Simulation summary

crystal	case	method	remark	oxygen-17 quadrupolar coupling C_Q [MHz]
amorphous-phase InGaZnO4	O atom (bonded to 3 Ga; 2.99 Å from the defect) at an O vacancy holding one H (charge -1; as H on metal; the missing O was bonded to 2 In, 1 Ga and 1 Zn; nearest metals In at 1.6 Å, In at 2.0 Å, Zn at 2.2 Å, Ga at 3.3 Å and Ga at 3.4 Å)	LAK on r2SCAN geometries	such values missed their lab check; a learned potential made the glass; metals trap two of the electrons, and in HSE06 such forms are almost never as stable as charge +1	5.38